Calculated properties

| Crystal | Symmetry | System | Theory | Remark | IP [eV] |
|---|---|---|---|---|---|
| Al5PSb4 | R3m | (11-20) surface, 4.3 Å film | DFT (PBEsol) | - | 5.31 |
| Al2 As3 In1 | Pmn21, #31 | (100) facet, d_slab = 12.3 Å | hybrid DFT (HSE06) | - | 5.64 |
| I1 Pd1 Te1 | P42/mmc, #131 | (001) facet, d_slab = 11.2 Å | hybrid DFT (HSE06) | - | 5.80 |
| ordered Hg0.5Zn0.5Te | Pmn21, #31 | (100) facet, d_slab = 8.9 Å | r2SCAN+rVV10 | - | 5.29 |
| O7 Se1 Te2 | - | Bi substituting for Te in a sheet, 1 of 8 replaced | mBEEF | - | 8.53 |
| As1 Sc3 Te3 | P21/m, #11 | (010) facet, d_slab = 9.9 Å | hybrid DFT (HSE06) | doubtful: this k-mesh is coarse for a metal | 5.53 |
| KLaS2 | R-3m | (11-20) surface, 12.7 Å film | HISS+SOC | - | 5.30 |
| Ba1 O3 Zr1 | R-3c, #167 | (10-10) facet, d_slab = 6.8 Å | hybrid DFT (HSE06) | - | 6.45 |
| ordered Ga0.4Al0.6P | C2, #5 | (100) facet, d_slab = 4.3 Å | hybrid DFT (HSE06) | - | 6.09 |
| hexagonal LaH3O3 | - | (0001) facet, d_slab = 5.7 Å | HISS | - | 7.10 |
| Al1 In2 N1 P2 | Imm2, #44 | (100) facet, d_slab = 9.4 Å | LAK | - | 5.30 |
| ZnHfN2 | I-42d | (110) surface, 6.6 Å film | EV93 | - | 3.36 |